Simulation summary

## ligand exchange [VO₂(H₂O)₄]⁺ + C₄H₆O₆ → [VO₂(C₄H₆O₆)(H₂O)₃]⁺ + H₂O in water, ligand, in any protonation state: L-tartrate
ωB97M-V/SMD//B3LYP-D4 with no outer waters results
remark: not checked against measurements, and ωB97M-V/SMD's mean absolute error on binding constants is 8.1 log units
logarithm of the equilibrium constant (log_10 K) at 25 °C: -4.0
standard molar Gibbs energy of reaction at 25 °C: 22.8 kJ mol⁻¹

## ligand-exchange equilibrium [SiO(OH)₃]⁻ + C₄H₆O₅ ⇌ [Si(C₄H₄O₅)(OH)₃]⁻ + H₂O in water, ligand, in any protonation state: L-malate
PBE0-D3(BJ)/SMD//B3LYP-D4 with no outer waters results
remark: not checked against measurements, and ωB97M-V/SMD's mean absolute error on binding constants is 8.1 log units
logarithm of the equilibrium constant (log_10 K) at 25 °C: 10.0

## aqueous ligand substitution [Si(OH)₄] + C₆H₈O₇ → [Si(C₆H₆O₇)(OH)₂(H₂O)] + H₂O, ligand, in any protonation state: citrate
PBE0-D3(BJ)/SMD//B3LYP-D4 with 12 explicit outer waters results
remark: not checked against measurements, and ωB97M-V/SMD's mean absolute error on binding constants is 1.8 log units
logarithm of the equilibrium constant (log_10 K) at 25 °C: -0.2

## aqueous equilibrium [TaO(OH)4(H2O)]⁻ + C2H5NO2 ⇌ [TaO(C2H4NO2)(OH)3]⁻ + 2 H2O, ligand, in any protonation state: glycinate
PBE0-D3(BJ)/SMD//B3LYP-D4 with no outer waters results
remark: not checked against measurements, and ωB97M-V/SMD's mean absolute error on binding constants is 8.1 log units
logarithm of the equilibrium constant (log_10 K) at 25 °C: 6.8

## reaction [Sn(HO₂)₂(OH)₄]²⁻ + H₂O₂ ⇌ [Sn(HO₂)₃(OH)₃]²⁻ + H₂O in aqueous solution, ligand, in any protonation state: peroxide
ωB97M-V/SMD//B3LYP-D4 with 12 explicit outer waters plus a DLPNO-CCSD(T) correction found without them results
remark: not checked against measurements, and ωB97M-V/SMD's mean absolute error on binding constants is 1.8 log units
logarithm of the equilibrium constant (log_10 K) at 25 °C: 2.2

## aqueous ligand substitution [Zr(OH)₄(H₂O)₂] + NH₃ → [Zr(NH₃)(OH)₄(H₂O)] + H₂O
PBE0-D3(BJ)/SMD//B3LYP-D4 with no outer waters results
remark: not checked against measurements, and ωB97M-V/SMD's mean absolute error on binding constants is 8.1 log units
logarithm of the equilibrium constant (log_10 K) at 25 °C: 3.0

## aqueous-phase complexation reaction Ti(C₆H₄O₂)(OH)₂(H₂O)₂ + C₆H₆O₂ ⇌ Ti(C₆H₄O₂)₂(H₂O)₂ + 2 H₂O, ligand, in any protonation state: catecholate
r2SCAN-D4/SMD//B3LYP-D4 with no outer waters results
remark: not checked against measurements, and ωB97M-V/SMD's mean absolute error on binding constants is 8.1 log units
logarithm of the equilibrium constant (log_10 K) at 25 °C: 3.0

## aqueous ligand substitution [MoF₂(OH)₂(H₂O)₂] + HF → [MoF₃(OH)(H₂O)₂] + H₂O
r2SCAN-D4/SMD//B3LYP-D4 with 12 explicit outer waters results
remark: not checked against measurements, and ωB97M-V/SMD's mean absolute error on binding constants is 1.8 log units
logarithm of the equilibrium constant (log_10 K) at 25 °C: 2.5